Simulation summary

Compound & Space group & Case & Theory & Remark & Result \\
\hline
BaPt$_{4}$In$_{6}$ & I$\bar{4}$2m, #121 & - & PBEsol & - & near-Fermi-level density of states (DOS, window half-width ≈ 0.4 eV) 0.360 states/eV per atom \\
Y$_{5}$Ge$_{3}$ & P6$_{3}$/mcm, #193 & K incorporated on the Y sublattice (KY) (8-fold site), 1 of 20 replaced & r2SCAN & - & near-Fermi-level density of states (DOS, window half-width ≈ 0.4 eV) 0.452 states/eV per atom \\
Ca$_{3}$La$_{5}$Se$_{8}$ & R$\bar{3}$m, #166 & - & PBEsol & - & near-Fermi-level density of states (DOS, window half-width ≈ 0.4 eV) 0.461 states/eV per atom \\
MgPd$_{3}$Au$_{12}$ & P4/mmm, #123 & Cu incorporated on the Pd sublattice (CuPd) (site 2 of 2), 1 of 6 replaced & r2SCAN & - & near-Fermi-level density of states (DOS, window half-width ≈ 0.4 eV) 0.300 states/eV per atom \\
NbW$_{3}$S$_{3}$Se$_{5}$ & Cm, #8 & - & GFN1-xTB (tight binding) & - & near-Fermi-level density of states (DOS, window half-width ≈ 0.4 eV) 0.376 states/eV per atom \\
TaVPt6 & P4/mmm & - & r2SCAN & doubtful & near-Fermi-level density of states (DOS, window half-width ≈ 0.4 eV) 0.521 states/eV per atom; spin polarization near the Fermi level 61.07 % \\
Pt$_{4}$Ni$_{3}$Al$_{2}$ & C2/m, #12 & neutral Ni vacancy (VNi) (next to 4 Al and 8 Pt), 36-atom supercell & HISS & - & near-Fermi-level density of states (DOS, window half-width ≈ 0.4 eV) 0.304 states/eV per atom; spin polarization near the Fermi level 1.27 %; net magnetic moment of the simulation cell (spin only) 11.13 Bohr magnetons; maximum local spin moment 0.992 Bohr magnetons \\
Ca$_{2}$Ir$_{4}$Ga$_{3}$Sn & P$\bar{4}$m2, #115 & neutral Ca-on-Ga antisite defect (CaGa) (4-fold site), 30-atom supercell & PBEsol & - & near-Fermi-level density of states (DOS, window half-width ≈ 0.4 eV) 0.411 states/eV per atom \\